α-cristobalite SiO2(101) with 4.9 single silanols per nm², etch step (*O)3SiH + HF(g) + H2O(g) → (*O)2SiHF + *OH + H2O(g) (HF breaking the Si-O back bond, with H2O as the proton's relay), 1.63 nm² cell
functional: rev-vdW-DF2//r²SCAN+rVV10
remark: r2SCAN+rVV10 missed its lab check on barriers
Ea (from the adsorbed state): 1.13 eV
barrier height relative to the separated reactants: -0.16 eV
E(TS) − E(adsorbed products): 0.21 eV

Si(111) terminated with one H per outermost Si atom, etch step (*Si)2SiF2 + H2O(g) → (*Si)SiF2(OH) + *SiH (H2O breaking the Si-Si back bond; once the site has reacted with 1 HF), in-plane supercell area: 1.15 nm2
functional: RPBE//r²SCAN+rVV10
remark: r2SCAN+rVV10 missed its lab check on barriers
Ea from the adsorbed state: 1.44 eV
TS energy relative to separated reactants: 1.47 eV
energy barrier for the back reaction: 1.68 eV
overall activation barrier (maximum energy increase from any state to a subsequent one): 1.47 eV

β-Si3N4(0001) bearing 6.0 NH2 groups and 6.0 NH groups per nm², reaction N-H* + BCl3 → N-BCl2* + HCl (first ligand exchange), 1.50 nm² simulation cell
functional: RPBE//r²SCAN+rVV10
remark: r2SCAN+rVV10 missed its lab check on barriers; the saddle may be that of another motion
Ea from the adsorbed state: 0.73 eV
transition state energy with respect to the isolated reactants: 0.15 eV
reverse activation barrier measured from the adsorbed final state: 0.22 eV

otherwise hydrogen-covered silicon (001)-(2×1) surface, reaction Br* + H* → HBr(g) (recombinative desorption) at the two atoms of one dimer (Si-Br and Ge-H), 2.36 nm² simulation cell
functional: ωB97M-V//r²SCAN+rVV10 with a CCSD(T) cluster correction
remark: r2SCAN+rVV10 missed its lab check on barriers; no saddle was found
E_act: 2.80 eV